{"compound": "CaIrP", "space_group": "P213", "system": "(0 0 1) slab, 12.3 Å thick layer", "method": "HSE06", "computed band gap [eV]": 0.00}
{"compound": "NiCu8Ga6", "space_group": "R-3", "system": "(0001) surface, 9.9 Å film", "method": "HSEsol", "remark": "doubtful: it includes the strain energy of another functional's geometry", "surface energy [J/m²]": 1.25}